Simulation summary

| Crystal | Space group | Functional | net spin moment [μB/atom] |
|---|---|---|---|
| MnLi2SiO4 | No. 31 | r2SCAN+U | 0.0 |